Crystal & Symmetry & System & Method & Calculated energy band gap [eV] & experiment \\
\hline
ordered AlAs0.5Sb0.5 & Pmn21 & on the lattice of Ga2AsSb & RPBE & 0.89 & - \\
NaC & I41/acd & - & PBE+D4 & 3.41 & - \\
HfPtS4 & P2/m & +1.5% biaxial strain in the (100) plane, other dimensions held & GW (G0W0@PBE) & 1.36 & - \\
MoSTe & R3m & -2.4% biaxial strain in the (0001) plane, other dimensions held & optB88-vdW & 0.49 & - \\
ordered Sn0.5Ge0.5O2 & R-3m & - & DFT-r2SCAN & 2.81 & - \\
ordered Ta5Ge1.5Si1.5 & Fmm2 & +2% uniaxial strain along [100] & DFT-r2SCAN & 0.00 & - \\
CsF & Pm-3m & on the lattice of TlF & vdW-DF-cx & 6.05 & unstrained CsF (rocksalt, Fm-3m): band gap 9.9 eV \\
HgCl & Fm-3m & - & DFT (LDA) & 0.00 & HgCl (I4/mmm): band gap 3.5 eV \\